formula  space group  theory  result
ordered ThSb0.5As0.25P0.25  P2/m  r2SCAN+rVV10  centroid of the occupied P 3p PDOS (E_F = 0) -3.45 eV
LaCoIn2Te  P4/mmm  r2SCAN+rVV10  centroid of the occupied Te 5p PDOS (E_F = 0) -2.55 eV
AuGa4Se7  Pmn2_1  r2SCAN+rVV10  centroid of the occupied Se 4p PDOS (E_F = 0) -2.67 eV
Lu2Mn12P7  P-6  r2SCAN  centroid of the occupied P 3p PDOS (E_F = 0) -4.89 eV